First-principles data

Compound & Symmetry & System & Functional & Median phonon group velocity (heat-carrying modes, κ$_{max}$ direction) [km s⁻¹] & Median phonon scattering time for heat-carrying modes in the direction of best heat conduction [ps] \\
\hline
Cu(IO$_{3}$)(OH) & Pnma & at T = 300 K & r2SCAN+rVV10 & 1.7 & 6.3 \\
BiTeCl & P63mc & at 600 K & r2SCAN+rVV10 & 1.2 & 7.8 \\